Computed values

Nb2AlC MAX phase [P63/mmc], Ge substituting for Nb, 1 in 16; DFT-PBEsol; density of states N(E) averaged over approximately EF ± 0.4 eV 0.398 states/eV per atom
Ru₂LaSi₂N [#139], Ge incorporated on the Si sublattice (Ge_{Si}), 10% Ge substitution; DFT-PBEsol; density of states N(E) averaged over approximately EF ± 0.4 eV 0.403 states/eV per atom
La4Po3Te [Pm-3m]; BEEF-vdW; density of states N(E) averaged over approximately EF ± 0.4 eV 1.041 states/eV per atom; mixing energy relative to LaPo and LaTe in the Fm3̄m structure 6.115 meV atom⁻¹
MgLaPd2Zn [I-4m2], neutral Mg vacancy, 25-atom cell; rev-vdW-DF2; density of states N(E) averaged over approximately EF ± 0.4 eV 0.486 states/eV per atom
purple plague (AuAl2) [Fm-3m], Hg substituting for Al, 1 in 16; DFT-PBEsol; density of states N(E) averaged over approximately EF ± 0.4 eV 0.299 states/eV per atom
PtZn3 [Pm-3m], neutral Zn vacancy, 32-atom cell; vdW-DF2; density of states N(E) averaged over approximately EF ± 0.4 eV 0.346 states/eV per atom
AlTa₂Hf₂C₃ [#194], Ga incorporated on the Al sublattice (Ga_{Al}), 25% Ga substitution; AM05; density of states N(E) averaged over approximately EF ± 0.4 eV 0.262 states/eV per atom
SnZrS₃Se [#1], In incorporated on the Sn sublattice (In_{Sn}) (5-fold site), 1 of 4 replaced; DFT-r2SCAN; density of states N(E) averaged over approximately EF ± 0.4 eV 0.309 states/eV per atom
AlPt₂CaGe [#129], neutral Al vacancy (V_{Al}), cell size N_atoms = 30; DFT-HSE06; density of states N(E) averaged over approximately EF ± 0.4 eV 0.428 states/eV per atom
Zn₂Ag₁₀Ba [#2], neutral Ag vacancy (V_{Ag}) (site 5 of 6), cell size N_atoms = 26; DFT-PBEsol; density of states N(E) averaged over approximately EF ± 0.4 eV 0.331 states/eV per atom
Y₃Si₄ [#63]; DFT-HSE06; density of states N(E) averaged over approximately EF ± 0.4 eV 0.278 states/eV per atom; G_VRH 61.51 GPa; Hill Young's modulus EH 147.3 GPa; Hill-averaged Poisson ratio 0.197
TaVCSe₂, Br incorporated on the Se sublattice (Br_{Se}) (next to 3 Ta) in a sheet, 25% Br substitution; SCAN; density of states N(E) averaged over approximately EF ± 0.4 eV 0.359 states/eV per atom
C15 Co₂Nb, Sb incorporated on the Co sublattice (Sb_{Co}), 6.25% Sb substitution; DFT-PBEsol; density of states N(E) averaged over approximately EF ± 0.4 eV 1.432 states/eV per atom
Ti3Ir2NiAl3 [P-62m], Ga substituting for Al, 1 in 9; r2SCAN+SOC; density of states N(E) averaged over approximately EF ± 0.4 eV 0.374 states/eV per atom
ZnNiRuHf [#47], Ti incorporated on the Hf sublattice (Ti_{Hf}), 25% Ti substitution; DFT (LDA); density of states N(E) averaged over approximately EF ± 0.4 eV 0.292 states/eV per atom
Sc8RuPtPd4Zn2 [C2/m]; SG4; density of states N(E) averaged over approximately EF ± 0.4 eV 0.653 states/eV per atom
Nb₃TaTi [#2], neutral antisite Ti on the Nb sublattice (Ti_{Nb}) (next to 4 Nb, 2 Ta and 2 Ti), cell size N_atoms = 30; BEEF-vdW; density of states N(E) averaged over approximately EF ± 0.4 eV 1.476 states/eV per atom
Ir₄Ca₃Ge₄ [#217], neutral Ca vacancy (V_{Ca}), cell size N_atoms = 33; DFT-PBEsol; density of states N(E) averaged over approximately EF ± 0.4 eV 0.444 states/eV per atom
Ni₇Pt₂Fe₃ [#123], neutral antisite Pt on the Ni sublattice (Pt_{Ni}) (next to 4 Fe, 4 Ni and 4 Pt), cell size N_atoms = 48; DFT-PBEsol; density of states N(E) averaged over approximately EF ± 0.4 eV 0.923 states/eV per atom; spin polarization ratio near the Fermi energy -54.67 %; net spin magnetic moment per cell 56.42 Bohr magnetons; highest spin magnetic moment among all atomic sites 3.004 Bohr magnetons
MoNbV₂S₈ [#44], Hf incorporated on the vanadium sublattice (Hf_{V}), 1 of 4 replaced; r2SCAN+D3(BJ); density of states N(E) averaged over approximately EF ± 0.4 eV 0.420 states/eV per atom; spin polarization ratio near the Fermi energy 30.17 %; net spin magnetic moment per cell 3.12 Bohr magnetons; highest spin magnetic moment among all atomic sites 1.099 Bohr magnetons
In₃Y₁₀Te₃ [#189], Br incorporated on the Te sublattice (Br_{Te}), 1 of 6 replaced; DFT-PBEsol; density of states N(E) averaged over approximately EF ± 0.4 eV 0.810 states/eV per atom
ZrNbW4 [F-43m], Hf substituting for W, 1 in 16; DFT-HSE06; density of states N(E) averaged over approximately EF ± 0.4 eV 0.342 states/eV per atom
Zr₅HfN₃ [#65], neutral Zr vacancy (V_{Zr}) (site 2 of 4), cell size N_atoms = 36; DFT-r2SCAN; density of states N(E) averaged over approximately EF ± 0.4 eV 0.530 states/eV per atom
PdIrNb₂Si₂ [#26]; DFT-HSE06; density of states N(E) averaged over approximately EF ± 0.4 eV 0.368 states/eV per atom